First-principles data

formula, system, method, remark, segregation energy from an interstitial site in bulk Ta (negative if bound) [eV]
O at the Σ3 (111)[1-10] symmetric tilt grain boundary in bcc Ta, "substituting on the most compressed Ta site, one solute atom per 0.76 nm²", r²SCAN, this method missed its lab check; the solute relaxes over 1 Å off that site, -0.02